Computed values

BeHg3Zn2Se6 (space group Cm) by r2SCAN -> hole effective mass (harmonic mean over directions) 0.136 m₀
Ba3ZrTi2O9 (space group Pmm2), -2.4% uniaxial strain along [010], other dimensions held by PBEsol (remark: doubtful) -> hole effective mass (harmonic mean over directions) 1.283 m₀
Sn3GeSe4 (space group Pm), +0.5% biaxial strain in the (001) plane by r2SCAN+rVV10 -> hole effective mass (harmonic mean over directions) 0.308 m₀, energy difference ΔE with respect to the unstrained lattice 0.274 meV per atom, mean in-plane stress σ_∥ (positive = tensile) 0.397 GPa
matlockite (PbFCl) (space group P4/nmm), +3% (001) biaxial strain by GLLB-SC -> hole effective mass (harmonic mean over directions) 1.783 m₀
KSn2Br5 (space group I4/mcm) by r2SCAN -> hole effective mass (harmonic mean over directions) 1.462 m₀
Mg2Cd4Se3Te3 (space group P3m1), -2.4% uniaxial strain along [11-20], other dimensions held by PBEsol -> hole effective mass (harmonic mean over directions) 0.228 m₀, energy difference ΔE with respect to the unstrained lattice 3.932 meV per atom, stress along the uniaxial loading direction (positive for tension) -1.601 GPa
SnPbGe2Se4 (space group Pm), +0.75% (001) biaxial strain by rVV10 -> hole effective mass (harmonic mean over directions) 0.396 m₀, energy difference ΔE with respect to the unstrained lattice 0.698 meV per atom, mean in-plane stress σ_∥ (positive = tensile) 0.575 GPa
TlGeBrI2 (space group Cm) by PBE -> hole effective mass (harmonic mean over directions) 0.509 m₀